* freestanding (111)-oriented monoclinic ZrO2 (P21/c) thin film with a thickness of 5 cation layers, both in-plane lattice parameters strained by -1.5%, bare faces: r2SCAN+rVV10 (remark: not checked against measurements) cation interlayer distance d_1,2, counted from the surface and averaged over the two sides of the slab 2.874 Å, cation interlayer distance d_2,3, counted from the surface and averaged over the two sides of the slab 2.884 Å
* freestanding (001)-oriented monoclinic HfO2 (P21/c) thin film with a thickness of 6 cation layers, both in-plane lattice parameters strained by -3%, bare faces: r2SCAN+rVV10 (remark: not checked against measurements) cation interlayer distance d_1,2, counted from the surface and averaged over the two sides of the slab 2.701 Å, cation interlayer distance d_2,3, counted from the surface and averaged over the two sides of the slab 2.693 Å, cation interlayer distance d_3,4, counted from the surface and averaged over the two sides of the slab 2.688 Å
* substrate-free film of 10 cation layers cut parallel to (11-20) from a wurtzite-type AlN crystal (P63mc), lattice relaxed parallel to the surface, original as-cut areas, both faces bare: r2SCAN+rVV10 (remark: not checked against measurements) cation interlayer distance d_1,2, counted from the surface and averaged over the two sides of the slab 1.312 Å, cation interlayer distance d_2,3, counted from the surface and averaged over the two sides of the slab 1.610 Å, cation interlayer distance d_3,4, counted from the surface and averaged over the two sides of the slab 1.533 Å, cation interlayer distance d_4,5, counted from the surface and averaged over the two sides of the slab 1.554 Å, cation interlayer distance d_5,6, counted from the surface and averaged over the two sides of the slab 1.545 Å
* freestanding (-111)-oriented monoclinic Hf0.5Zr0.5O2 (P21/c) thin film with a thickness of 5 cation layers, alternating planes of hafnium and zirconium, subjected to a biaxial strain of +3%, pristine surfaces: r2SCAN+rVV10 (remark: not checked against measurements) cation interlayer distance d_1,2, counted from the surface and averaged over the two sides of the slab 3.094 Å, cation interlayer distance d_2,3, counted from the surface and averaged over the two sides of the slab 3.080 Å